r²SCAN predicts that interfacial Ti in the Mo(110)/Ta-TaN(0001) coincidence interface (Ta-terminated TaN, WC structure type) (one impurity atom per 1.05 nm², near-coincidence match of 15:14 surface cells, in-plane rotation 0.4°, misfit accommodated by straining TaN 1.4% and -0.7%) (remark: not checked against measurements; an idealized interface, with no sites tried inside the TaN; the host has moments that may be an artifact) has a ΔE_seg (free surface) for a solute moving from a bulk Mo substitutional site onto the Mo fracture surface, negative if bound of -0.10 eV. PBE0-D3(BJ)//ωB97X-D3(BJ) predicts that the reaction NbF₅(PH₃)(g) → NbF₅(g) + PH₃(g) (remark: not checked against measurements) has a bond dissociation energy at 0 K of 0.49 eV. transition-state theory with Eckart tunneling on PBE0-D3(BJ)//ωB97X-D3(BJ) predicts that the gas-phase protolysis MoCl5 + CH3OH → Mo(CH3O)Cl4 + HCl (remark: the same calculation in ωB97M-V missed its lab check on rates) has a log₁₀ of the second-order rate constant (cm³ molecule⁻¹ s⁻¹) in the infinite-pressure limit at 100 °C of -14.7, a log₁₀ of the second-order rate constant (cm³ molecule⁻¹ s⁻¹) in the infinite-pressure limit at 200 °C of -14.6, a log₁₀ of the second-order rate constant (cm³ molecule⁻¹ s⁻¹) in the infinite-pressure limit at 300 °C of -14.5 and a log₁₀ of the second-order rate constant (cm³ molecule⁻¹ s⁻¹) in the infinite-pressure limit at 400 °C of -14.4. PBEsol ΔSCF on r²SCAN geometries gives the N-vacancy pair (N_O–Vac_O) in indium gallium zinc oxide (space group P2/m, monoclinic) (Ga and Zn ordered in rows, charge +1, on the O site with 2 Ga at 1.88 to 2.15 Å and 2 Zn at 1.97 Å, atom: N with 2 Ga at 1.85 to 1.90 Å and 2 Zn at 2.00 to 2.01 Å, part of the defect) (remark: such values missed their lab check) a N 1s BE shift referenced to the nitrogen-on-oxygen defect with charge -1 of 1.26 eV. r²SCAN molecular dynamics predicts that one impact of a neutral 35 eV Ar atom on rearranged form of amorphous SiO2 with F (incident along the normal, on a line that passes 0.56 Å from F 1.4 Å below the top and 0.92 Å from Si 2.3 Å below the top, slab at 0 K, at the moment of the greatest force on the projectile) (remark: the total energy wasn't well conserved; one trajectory, not a mean; a learned potential made the glass) has an E_kin of the projectile of 17.79 eV. r²SCAN+rVV10 on rescaled PBEsol geometries predicts that a step running parallel to [010] on Al-terminated (100) terraces of nickel monoaluminide (space group Pm3̄m, cubic) (vicinal (401), terrace width = 11.4 Å, step height = 1 layer, unreconstructed, minimum-energy edge termination (PBEsol, midpoint μ), CN_min = 8 (Al), Al deficit vs bulk + terraces = 0.5 atoms/period) (remark: such dipoles came out smaller than the few measured ones) has a dipole moment per step-edge period μ_step (positive for a work function decrease) of -0.161 D. ωB97M-V/SMD//B3LYP-D4 gives the intermediate minimum along the reaction coordinate for Si–O scission by H₂SO₄ in the water-solvated SiO₂ model cluster Si(OSiH₃)(OH)₂-OSiH₃ (3 further explicit waters, etchant at 1 mol/L, its parts already together, associative path; at this point: adduct) a WBI of the Si–O bond to the leaving group of 0.38, an intrinsic atomic orbital (IAO) charge on the Si center of 1.87 e and a net atomic charge of the leaving O from IAO population analysis of -0.82 e. transition-state theory on rev-vdW-DF2//r²SCAN+rVV10 predicts that the reaction Ru(EtCp)2 → C14H17Ru* + H* (by C-H scission; Ru(EtCp)2 = bis(ethylcyclopentadienyl)ruthenium) at a full inhibitor layer of methanethiol (bound by MeSH → CH3S* + ½ H2; 6.1 per nm²) on pristine Cu(111) (in-plane cell area 1.48 nm², pressure of the gas 10 Pa) (remark: not checked against measurements; a surface atom is drawn up, over an unknown barrier; an unconfirmed saddle; assumes that the H is carried off; with estimated vibrations) has a log10 of the net rate per site in s⁻¹ at 150 °C, ignoring competing reactions of -17.0, a log10 of the net rate per site in s⁻¹ at 250 °C, ignoring competing reactions of -13.9 and a log10 of the net rate per site in s⁻¹ at 350 °C, ignoring competing reactions of -11.7. harmonic transition-state theory on r²SCAN+rVV10//rev-vdW-DF2 predicts that *HN(CH₃)₂ → *CH₃NHCH₂ + *H over Ir(111) (remark: the same calculation in rev-vdW-DF2 missed its lab check on barriers) has a 200 °C forward rate constant, log10(k/s⁻¹) of 6.1, a 300 °C forward rate constant, log10(k/s⁻¹) of 7.3, a 400 °C forward rate constant, log10(k/s⁻¹) of 8.1, a log10 of the reverse rate coefficient in s⁻¹ per surface site at 300 °C, for unit coverages of the reacting species of 3.7 and a log10 of the probability of reaction per surface impingement from the gas at 300 °C of 0.0. scalar-relativistic r²SCAN gives the isolated neutral Mn–Ta diatomic system (for the lowest state found, signed by the polarity of the tantalum end) a permanent dipole moment (PDM) at R = 0.7 Å of 2.17 D, a permanent dipole moment (PDM) at R = 0.8 Å of -0.40 D, a permanent dipole moment (PDM) at R = 0.9 Å of -0.46 D, a permanent dipole moment (PDM) at R = 1 Å of -0.45 D, a permanent dipole moment (PDM) at R = 1.1 Å of -0.40 D and a permanent dipole moment (PDM) at R = 1.2 Å of -0.45 D. r²SCAN with HSE06 band edges predicts that Cd at the Zr position in m-zirconium(IV) oxide (remark: a further charge may be stable) has a max. stable charge state q of 0.00 e and a q_min (lowest stable charge state) of -2 e. PBEsol on r²SCAN+rVV10 geometries predicts that Mg_Ga complexed with Hf_Ga at the (101̄0) wall between 180° domains in wurtzite-structured GaN (zigzag inversion domain boundary (IDB*), charge state q = 0, defect at fractional coordinates (0.333, 0.667, 0) and (-0.667, -0.333, 0) of the non-polar parent cell, one defect per 99 Å² of wall, planar wall motion) (remark: not checked against measurements) has an overall activation energy for the domain wall to cross the defect, easier direction of 3.456 eV, an overall energy barrier for the domain wall to pass the defect, harder direction of 3.542 eV and a ΔE‡ for motion of the undefected domain wall, same area of wall of 3.305 eV. HSE06 on r²SCAN geometries predicts that an O atom (neighbours Ga at 1.89 Å (which has 4 O), Zn at 2.02 Å (3 O), Ga at 2.04 Å (4 O), Zn at 2.19 Å (4 O); 2.15 Å from the defect) at an O vacancy (charge +1; the missing O was bonded to 1 Ga and 2 Zn; nearest metals Ga at 1.6 Å, Zn at 1.9 Å, Zn at 1.9 Å, Zn at 3.4 Å and Zn at 3.5 Å) in amorphous Ga-Zn oxide (Ga:Zn = 1:1) (remark: a learned potential made the glass; this form is never the stable one in HSE06) has an integrated s spin density within the atom's PAW sphere of 0.009 electrons and a p spin population ρp inside the atom's PAW sphere of 0.043 electrons. r²SCAN+rVV10 predicts that one HF molecule in Si₂₈B₂₄N₅₄C₈H₁₀ model of amorphous SiBCN with 8 at.% hydrogen (at one cell's bottleneck, in a ring of 5 Si, 4 B, 1 C and 8 N atoms, centred 1.73 Å from the nearest atom of the undisturbed glass, closest contact F to H 1.79 Å, at the transition state) (remark: the glass is a bond-switching model; for the intact gas, which may also react with the glass) has an overall charge on the molecule by Bader partitioning of -0.06 e, an internuclear distance of the molecule's bond of 0.958 Å, a maximum displacement d_max of any glass atom of 0.70 Å and a strain energy stored in the glass of 0.24 eV. r²SCAN with semicore states gives a Ga atom (bonded to 4 O at 1.78 to 1.88 Å) in amorphous oxide of In and Ga in the atomic ratio 3:1 (pristine structure from quench run 4) (remark: such values missed their lab check; a learned potential made the glass) a C_Q(⁷¹Ga) of 30.3 MHz. PBEsol + a wind-force scattering model gives the jump of one solute Mn atom into a neighboring Al vacancy in Al (space group Fm-3m) (2.83 Å jump with fractional vector 0, 0.5, 0.5) (remark: the same calculation in r2SCAN missed its lab check; the functionals differ widely) an electron-wind coefficient K = Z*_wind ρ for current along the jump (negative for a push along the electron flow) of -375 uOhm cm. transition-state theory on rev-vdW-DF2//r²SCAN+rVV10 gives the reaction [C5H6O2]H* + RuCp2 → [C5H6O2]Ru(C5H5)* + CpH (RuCp2 = bis(cyclopentadienyl)ruthenium) at a full inhibitor layer of acetylacetone (enol) (bound by Hacac → C5H7O2* + ½ H2; 2.5 per nm²), less one molecule per cell, on pristine Ru(0001) (in-plane cell area 1.57 nm², pressure of the gas 10 Pa) (remark: not checked against measurements; from a constrained structure, not a true saddle; with estimated vibrations) a common logarithm of the forward reaction rate coefficient (per second, from the adsorbed state) at 250 °C of 4.5. PBE0-D3(BJ) gives the gas-phase reaction SiCl4 + HF → SiFCl3 + HCl a magnitude of the imaginary frequency at the transition state of 670 cm-1, a d(F-H) of the breaking bond in the transition state of 1.241 Å, a d(Si-Cl) of the breaking bond in the transition state of 2.387 Å, a Cl-H distance of the forming bond at the TS of 1.454 Å and a Si-F distance of the forming bond at the TS of 1.801 Å. transition-state theory on rev-vdW-DF2//r²SCAN+rVV10 predicts that MoCl5 adsorbed on a full inhibitor layer of hexanethiol (bound by HexSH → C6H13S* + ½ H2; 6.1 per nm²), less one molecule per cell, on pristine W(110) (surface cell area 1.48 nm²) (remark: not checked against measurements; each molecule is taken to wait as the bound ion; it binds more strongly between the inhibitors; the adsorbed precursor is ionized, so this holds only at about one per cell; the reference layer relaxed to a lower form; with estimated vibrations) has an Arrhenius activation energy of molecular desorption at 400 °C of 1.37 eV, a log10[k_des,mol (s⁻¹)] at 250 °C of 3.6, a log10[k_des,mol (s⁻¹)] at 400 °C of 6.6 and a log10[k_des,mol (s⁻¹)] at 550 °C of 8.5. rev-vdW-DF2//r²SCAN+rVV10 gives the reaction Al(CH3)* + 2 F* → AlF2(CH3)(g) at the added Al atom (originally bonded to 5 F) on defective α-AlF₃(011̄2) surface with one AlF₃ added as an ad-unit (1.92 nm² supercell) (remark: not checked against measurements) an E_des(etch product) of 2.79 eV. LAK on r²SCAN geometries gives an O atom (bonded to 1 In, 1 Ga and 1 Zn at 1.84 to 2.10 Å) in amorphous In-Ga-Zn-O (In:Ga:Zn = 2:1:1) (pristine structure from quench run 2) (remark: such values missed their lab check; a learned potential made the glass) a ¹⁷O C_Q of 4.28 MHz. RPBE//rev-vdW-DF2 gives the reaction Ti(N(CH3)2)Cl* → Ti(N(CH3)2)* + Cl* on Al-terminated Al3Ti(110) (remark: the program warned about an electronic state; the top lies below the separated reactants or products) a transition-state energy relative to the adsorbed reactant of 0.84 eV. ωB97M-V//ωB97X-D3(BJ) predicts that Pt(CO)₃⁻ formation through loss of neutral NH₃ in DEA to gaseous Pt(CO)₃(NH₃) (remark: not checked against measurements) has a thermodynamic threshold (T = 0 K) of -0.92 eV. r²SCAN ΔSCF gives the nearest metal to an H on metal at interstitial H (charge -1) in amorphous oxide of Ga and Zn in the atomic ratio 2:1 (remark: not checked against measurements; a learned potential made the glass; most sites include a lasting rearrangement of the glass; most sites probably have a lower form) a site-to-site variation (1σ) in the Ga 2p core-level shift across the 4 sites where the atom in question is Ga of 0.31 eV. PBE0-D3(BJ) on r²SCAN+rVV10 geometries predicts that the reaction Al-O + NH3 → Al-NH2 + H-O of one molecule with one Al-O bond in amorphous Al2O3 (at one 1.88 Å bond picked for a low transition state, with the attacked Al bonded to 5 O, and the leaving O to 3 Al at angles of 94° and 131° to the bond) (remark: not checked against measurements; a learned potential made the glass; other bonds change too; the search is unsure in glasses with a metal) has a ΔE(free molecule + empty glass → pre-reaction complex) of -0.92 eV. r²SCAN gives rock salt AlN with Dy on 8.33% of the cation sites (stress-free, one quasi-random Al44Dy4N48 cell) (remark: the same calculation in r2SCAN+rVV10 missed its lab check) a relative energy (wurtzite phase = 0) of 396.1 meV per formula unit. r²SCAN ΔSCF predicts that a hydroxyl's O at an O vacancy holding two H (charge +2) in amorphous In-Ga-Zn-O (In:Ga:Zn = 2:1:2) (remark: a learned potential made the glass; without the cell's charged background, about 0.2 eV higher per unit of positive charge; some sites aren't minima in HSE06) has an average O 1s binding energy shift of 4 sites with respect to the O average in the defect-free film of 1.35 eV, a shift in O 1s core-electron binding energy (ΔCEBE) from the O average of the film without defects, minimum of 4 sites of 1.04 eV and an O 1s core-level shift (CLS) from the mean O 1s BE of the defect-free film, maximum across 4 sites of 1.74 eV. HSE06 gives an Al vacancy defect in aluminium arsenide (ground-state structure at each charge state q) (remark: the spin is unsure; not checked against measurements) a one third of the trace of the isotropic elastic dipole tensor, Tr(P)/3, in the 0 charge state (positive if the defect expands the lattice) of -2.4 eV. r²SCAN+rVV10 gives Gd-substituted wurtzite Al₀.₇₅Sc₀.₂₅N (16.7% cation-site substitution) (relaxed lattice parameters and positions (zero stress), one Al₂₈Sc₁₂Gd₈N₄₈ SQS, no configurational averaging) a basal-plane static dielectric constant at fixed strain of 10.56 and a c-axis static dielectric constant, strain-clamped of 14.29. a collision-limit estimate on PBE0-D3(BJ) predicts that the gas-phase reaction ZrCl4(SMe2) → ZrCl4 + Me2S (remark: not checked against measurements) has a log10 of the upper limit to the high-pressure-limit rate constant (s⁻¹) at 200 °C of 9.4, a log10 of the upper limit to the high-pressure-limit rate constant (s⁻¹) at 300 °C of 10.8 and a log10 of the upper limit to the high-pressure-limit rate constant (s⁻¹) at 400 °C of 11.8. transition-state theory on optB88-vdW//r²SCAN+rVV10 (no better than guessing on published processes) predicts that the initial uptake of tetrakis(dimethylamido)hafnium after the inhibitor bis(dimethylamino)dimethylsilane (100 Pa; a layer with a one-molecule gap in each cell wherever it stays) on clean Ru(0001) compared with amorphous HfO₂ with an OH density of 6.7 nm⁻² (precursor partial pressure 10 Pa) (remark: r2SCAN+rVV10 missed its lab check on sticking probabilities; first steps on ideal surfaces, not a film's selectivity; one patch of a glass that a learned potential made; this approach missed its lab check on selectivity; uptake on HfO2 may be too high; uptake on Ru(0001) is rough) has a log10 of the ratio of the uptake rate on Ru(0001) to that on HfO₂ at 150 °C of -4.5, a log10 of the ratio of the uptake rate on Ru(0001) to that on HfO₂ at 250 °C of -5.7 and a log10 of the ratio of the uptake rate on Ru(0001) to that on HfO₂ at 350 °C of -6.4. r²SCAN+rVV10 predicts that single Co atom on freestanding pristine monolayer GaS (transition-state structure for through-plane migration across the sheet) has a magnitude of z relative to the sheet midplane of 1.12 Å, a Bader charge on the Co atom of 0.20 e, a Co magnetic moment (Hirshfeld) of 1.05 μ_B, a total magnetization of 1 μ_B, a nearest-neighbor Co–Ga distance of 2.23 Å and a nearest-neighbor Co–S distance of 2.39 Å.